First-principles data

* InGaZnO4 (amorphous, quench rate = 270 K/ps), In atom (bonded to 6 O; 3.83 Å from the defect) at an O vacancy holding one H (charge +1; as H on metal; the missing O was bonded to 1 In, 1 Ga and 2 Zn; nearest metals Ga at 1.9 Å, Zn at 2.0 Å, In at 2.1 Å, Zn at 2.6 Å and Ga at 3.5 Å): r2SCAN (remark: not checked against measurements; a learned potential made the glass; without the cell's charged background, about 0.2 eV higher per unit of positive charge; with the core hole its sign may differ) initial-state ΔBE(In 1s) vs. the In mean in the defect-free film 0.47 eV, defect-induced initial-state shift in the In 1s binding energy of the same atom 0.61 eV